formula  case  method  remark  result
O–Si bond scission of SiO* to O* + Si* over the Si termination of tetragonal WSi2(112)  -  rev-vdW-DF2  -  O-Si separation at the saddle point for the dissociating bond 2.49 Å; imaginary frequency of the transition state (magnitude, rigid slab) 38 cm-1; total net Bader charge of the adsorbed species in the TS geometry -1.21 e; zero-point energy correction to the forward activation energy -0.02 eV
decomposition of surface-bound SiHOC(CH3)(CHC(CH3)(O)) to adsorbed acetylacetonate and adsorbed SiH on ruthenium (10-15)  acac: acetylacetonate  rev-vdW-DF2  the saddle has no imaginary mode on a rigid slab; a lower path, on which other bonds change too, may exist; the barrier may be far too high, as the path may not begin at the reactant's lowest pose; the saddle is mainly another motion than the bond's breaking  O-Si separation at the saddle point for the dissociating bond 1.96 Å; total net Bader charge of the adsorbed species in the TS geometry -0.35 e; zero-point energy correction to the forward activation energy 0.04 eV
elementary step SiCl2OC(CH3)(CHC(CH3)(O))* → acac* + SiCl2* over the Ni/Si-terminated NiSi(111) slab  acac: acetylacetonate  rev-vdW-DF2  -  O-Si separation at the saddle point for the dissociating bond 1.85 Å; imaginary frequency of the transition state (magnitude, rigid slab) 77 cm-1; total net Bader charge of the adsorbed species in the TS geometry -1.93 e; zero-point energy correction to the forward activation energy -0.05 eV
the reaction SiOC(CH3)(CHC(CH3)(O))* → acac* + Si* on Ru/Si-terminated CsCl-type RuSi(110)  acac: acetylacetonate  rev-vdW-DF2  -  O-Si separation at the saddle point for the dissociating bond 2.32 Å; imaginary frequency of the transition state (magnitude, rigid slab) 41 cm-1; total net Bader charge of the adsorbed species in the TS geometry -0.59 e; zero-point energy correction to the forward activation energy -0.06 eV